Calculations on an In atom (bonded to 2 C, and to F of the surface) of intact adsorbed InMe3 on AlN(0001), with three F for every four top Al atoms (coverage 1.00 per nm²) with HSE06 ΔSCF on r2SCAN+rVV10 geometries (remark: its lab check passed, but had no case like this; the slab has an unscreened polarization field; partly dissociated, with a bond stretched by over 18%; the slab's own field lowers the top's lines by roughly 0.55 eV against the substrate's; its calibration, in a metal, may not carry over; at best metastable, as a reacted form is lower; a bond of the surface opens) yield a core-level In 3d5/2 binding energy (from the vacuum level of the adsorbate-free surface, calibrated to one measured line) of 452.28 eV.

With r2SCAN ΔSCF on r2SCAN+rVV10 geometries, we obtain for an In atom (bonded to 3 C, and to O of the surface) of intact adsorbed InMe3 on hydroxylated anatase TiO₂(001) surface (4.7 terminal OH/nm²) (areal coverage of 0.78 per square nanometer) (remark: its lab check passed, but had no case like this; the real surface's full reconstruction is left out; its calibration, in a metal, may not carry over) a core-level In 3d5/2 binding energy (from the vacuum level of the adsorbate-free surface, calibrated to one measured line) of 449.10 eV.

With PBEsol ΔSCF on r2SCAN+rVV10 geometries, we obtain for a surface In atom (bonded to 2 P, and to F and N of the adsorbate; 0.5 Å below the adsorbate-free surface's top heavy atom) beside reacted NF3 (split into N (on In and P), 2 × F (on P) and F (on In)) on clean InP(110) surface (areal coverage of 0.68 per square nanometer) (remark: its lab check passed, but had no case like this; its calibration, in a metal, may not carry over; other products may be lower) a core-level In 3d5/2 binding energy (from the vacuum level of the adsorbate-free surface, calibrated to one measured line) of 449.22 eV.

Calculations on an In atom (in C2H6In; bonded to 2 C, and to 2 S of the surface) of the adsorbed product of the step S-H* + InMe3 → S-InMe2* + CH4 on Ge(100)-(2×1), with one SH and one H on each dimer, and every SH on the same side of the row (coverage 0.78 per nm²) with r2SCAN ΔSCF on r2SCAN+rVV10 geometries (remark: its lab check passed, but had no case like this; its calibration, in a metal, may not carry over; the product may have lower forms) yield a core-level In 3d5/2 binding energy (from the vacuum level of the adsorbate-free surface, calibrated to one measured line) of 449.32 eV.

Calculations on an In atom (in C2H6InO; bonded to O and C, and to 2 O of the surface) of the adsorbed product of the step O-InMe2* + H2O2 → O-InMe(OMe)* + H2O (earlier: InMe3 binds at O-H and loses Me as CH4) on hydroxylated bixbyite In2O3(111), with 3.4 bridging OH per nm² (coverage 0.56 per nm²) with PBEsol ΔSCF on r2SCAN+rVV10 geometries (remark: its lab check passed, but had no case like this; its calibration, in a metal, may not carry over; the product may have lower forms) yield a core-level In 3d5/2 binding energy (from the vacuum level of the adsorbate-free surface, calibrated to one measured line) of 449.18 eV.

Calculations on an In atom (in CH3In; bonded to C, and to Cl and Si of the surface) of reacted InMe3 (split into CH3ClIn (with Cl from the slab, on Si) and C2H6 (with no bond to the surface)) on Si0.5Ge0.5(100)-(2×1), with one Cl on each dimer atom (coverage 0.82 per nm²) with PBEsol ΔSCF on r2SCAN+rVV10 geometries (remark: its lab check passed, but had no case like this; one random arrangement of the alloy; its calibration, in a metal, may not carry over; other products may be lower) yield a core-level In 3d5/2 binding energy (from the vacuum level of the adsorbate-free surface, calibrated to one measured line) of 450.13 eV.